formula  symmetry  functional  result
C8H20AlNO  P-1  r²SCAN+rVV10 shifted to the HSE06 gap  589 nm refractive index along an indicatrix axis inclined at 45° to a 1.57; RI (λ = 589 nm, close to the ac-plane normal) 1.58; principal refractive index at 589 nm (axis inclined 40° to c) 1.60
K2NaGa3F12  R-3m  r²SCAN shifted to the HSE06 gap  ordinary index no at 589 nm (E ⊥ c) 1.39; nc(589 nm) 1.40
AgCaTe₃Y  #12  r²SCAN+rVV10 shifted to the HSE06 gap  589 nm refractive index along an indicatrix axis inclined at 36° to a 3.34; n (E ∥ b, λ = 589 nm) 3.47; principal refractive index at 589 nm (axis inclined 48° to c) 3.58
C14H16N6O4  P21  r²SCAN+rVV10 shifted to the HSE06 gap  589 nm refractive index along an indicatrix axis inclined at 30° to a 1.64; n (E ∥ b, λ = 589 nm) 1.71; principal refractive index at 589 nm (axis inclined 41° to c) 1.83
BCl₁₂Gd₆  #148  r²SCAN+rVV10 shifted to the HSE06 gap  ordinary index no at 589 nm (E ⊥ c) 2.71; nc(589 nm) 2.72
triclinic Ag₂Mo₂O₇  -  r²SCAN shifted to the HSE06 gap  n (λ = 589 nm, E at 51° to b) 2.44; principal refractive index at 589 nm (axis inclined 34° to c) 2.49; 589 nm refractive index along an indicatrix axis inclined at 38° to a 2.57
LiCu(SO4)(OH)  P21/m  r²SCAN shifted to the HSE06 gap  principal refractive index at 589 nm (axis inclined 42° to c) 1.56; 589 nm refractive index along an indicatrix axis inclined at 37° to a 1.63; n (E ∥ b, λ = 589 nm) 1.65
AcNb₂O₇Tl  #123  r²SCAN shifted to the HSE06 gap  ordinary index no at 589 nm (E ⊥ c) 2.16; nc(589 nm) 2.21
Tl3BiNp2S6  C2/m  r²SCAN+rVV10 shifted to the HSE06 gap  principal refractive index at 589 nm (axis inclined 36° to c) 3.13; 589 nm refractive index along an indicatrix axis inclined at 18° to a 3.26; n (E ∥ b, λ = 589 nm) 3.28
CaMnO₃  #74  r²SCAN+U shifted to the HSE06 gap  refractive index at 589 nm for light polarized along a 2.85; n (E ∥ b, λ = 589 nm) 2.90; nc(589 nm) 2.90
AgBiOTe  #129  r²SCAN shifted to the HSE06 gap + spin-orbit coupling  ordinary index no at 589 nm (E ⊥ c) 3.77; nc(589 nm) 4.68
KFeAs2O7  P-1  r²SCAN+U shifted to the HSE06 gap  589 nm refractive index along an indicatrix axis inclined at 11° to a 1.79; n (λ = 589 nm, E at 33° to b) 1.81; principal refractive index at 589 nm (axis inclined 28° to c) 1.81
C₁₅H₁₄N₄O₅  #2  r²SCAN+rVV10 shifted to the HSE06 gap  principal refractive index at 589 nm (axis inclined 23° to c) 1.55; 589 nm refractive index along an indicatrix axis inclined at 36° to a 1.87; n (λ = 589 nm, E at 32° to b) 2.18
B₂Ba₂O₅  #14  r²SCAN shifted to the HSE06 gap  589 nm refractive index along an indicatrix axis inclined at 33° to a 1.65; principal refractive index at 589 nm (axis inclined 31° to c) 1.70; n (E ∥ b, λ = 589 nm) 1.71
TiNb(PO4)3  R3c  r²SCAN shifted to the HSE06 gap  ordinary index no at 589 nm (E ⊥ c) 1.87; nc(589 nm) 1.84
C₂H₁₀F₁₀N₂Np₂  #15  r²SCAN+rVV10 shifted to the HSE06 gap  n (E ∥ b, λ = 589 nm) 1.60; refractive index at 589 nm nearly parallel to a* 1.60; principal refractive index at 589 nm (axis inclined 3° to c) 1.61
Li6MnS4  P42/nmc  r²SCAN shifted to the HSE06 gap  ordinary index no at 589 nm (E ⊥ c) 2.03; nc(589 nm) 2.00
TaH₆C₂O₂Br₃  #2  r²SCAN+rVV10 shifted to the HSE06 gap  principal refractive index at 589 nm (axis inclined 35° to c) 1.87; 589 nm refractive index along an indicatrix axis inclined at 27° to a 1.98; n (λ = 589 nm, E at 29° to b) 2.15
AlMoO₃  #11  r²SCAN+U shifted to the HSE06 gap  589 nm refractive index along an indicatrix axis inclined at 5° to a 2.02; refractive index approximately perpendicular to (001) at a wavelength of 589 nm 2.07; n (E ∥ b, λ = 589 nm) 2.16
K₂Pd₃Te₄  #69  r²SCAN+rVV10 shifted to the HSE06 gap  refractive index at 589 nm for light polarized along a 4.38; n (E ∥ b, λ = 589 nm) 4.30; nc(589 nm) 3.48
BiFe₂Nb₂Sb  #6  r²SCAN shifted to the HSE06 gap  589 nm refractive index along an indicatrix axis inclined at 37° to a 6.28; n (E ∥ b, λ = 589 nm) 6.29; principal refractive index at 589 nm (axis inclined 18° to c) 6.32
C₄H₁₆ClN₈NpO₆  #15  r²SCAN+rVV10 shifted to the HSE06 gap  principal refractive index at 589 nm (axis inclined 36° to c) 1.59; n (E ∥ b, λ = 589 nm) 1.60; 589 nm refractive index along an indicatrix axis inclined at 47° to a 1.69
ErNa₂O₈PW  #73  r²SCAN shifted to the HSE06 gap  refractive index at 589 nm for light polarized along a 1.71; n (E ∥ b, λ = 589 nm) 1.75; nc(589 nm) 1.72
Ba₄FeO₈Ru  #65  r²SCAN+U shifted to the HSE06 gap  refractive index at 589 nm for light polarized along a 2.55; n (E ∥ b, λ = 589 nm) 2.44; nc(589 nm) 2.47